1. LiTaI6 [C2/m]: HSE06+D3 average Li-site bond length (6 nearest neighbors) 3.027 Å
2. lanthanum lithium bismuth sulfide (LaLi₂BiS₄) [P2/m, no. 10]: DFT (r2SCAN) average Li-site bond length (6 nearest neighbors) 2.777 Å
3. Li2Sn3GeTe6 [C2/m]: DFT (r2SCAN) average Li-site bond length (6 nearest neighbors) 2.994 Å